First-principles data

V2AlC MAX phase (P63/mmc) (+1.5% biaxial strain in the (10-10) plane) was studied in SevenNet-l3i5 (machine-learned potential), where its mean atomic volume equals 12.3 A^3/atom.

Within HSE, CuMgRbS$_{2}$ (Cmme) is found to have a formation energy per atom of -1.15 eV atom⁻¹.

Within r²SCAN, Ba$_{3}$Ge$_{2}$Si$_{2}$ (Immm) ((001) biaxial strain, ε = +2.25%) (remark: doubtful) is found to have an E(ε) − E(0) of 7.840 meV atom⁻¹.

Within GGA-PBEsol, CdPb$_{3}$Se$_{8}$Zn$_{4}$ (P3m1) (remark: doubtful: the gap is so narrow that the bands may be inverted) is found to have a hole effective mass (harmonic mean over directions) of 0.397 m_0.

Within BEEF-vdW, Co$_{6}$NiSn$_{2}$Ta$_{2}$ (P3m1) is found to have a formation energy per atom of 0.04 eV atom⁻¹.

Within GGA-PBEsol, PdPt$_{5}$ (C2/m) (at p = 5 GPa) is found to have a density of states within about 0.2 eV of the Fermi energy of 1.720 states/eV per atom.

Al$_{4}$MnNi$_{2}$Ru (P4/mmm) was studied in GGA-PBEsol, where its mean atomic volume equals 12.3 A^3/atom.

Within PET-OMat-S (machine-learned potential), Co$_{2}$MoNi (P4/mmm) is found to have a mean atomic volume of 11.6 A^3/atom.

Within r²SCAN+D3(BJ), C$_{6}$H$_{12}$CuN$_{2}$O$_{8}$ (P$\bar{1}$) is found to have a Hill-averaged shear modulus G$_{H}$ of 8.67 GPa, a Hill-averaged Young's modulus of 22.40 GPa, a largest local magnetic moment (spin contribution) of 0.683 μB and a Poisson's ratio (Voigt–Reuss–Hill average) of 0.292.

A sheet of SbScSe$_{3}$ (under an in-plane biaxial strain of +0.8%) was studied in PET-OMAD-S (machine-learned potential) (remark: without LO-TO splitting), where its maximum zone-center phonon frequency (no LO-TO splitting) equals 267 cm⁻¹.

Within DSH, CO$_{2}$ (carbon dioxide) (P4$_{2}$/mnm) (at p = 4 GPa) is found to have a calculated direct band gap of 12.44 eV.

Ti8CdCu3 (C2/m) (-1.2% uniaxial strain along [001]) was studied in PET-OMAD-S (machine-learned potential), where its mean atomic volume equals 15.6 A^3/atom.